First-principles data

Task: estimate the DFT-r2SCAN result for a neutral Bi-on-Sr antisite defect (BiSr) (3-fold site) in Bi5PtSr8 [No. 82] (28-site supercell).
Answer: mean outward shift of the defect site's first shell of neighbours -0.115 Å and largest shift of a host atom 0.503 Å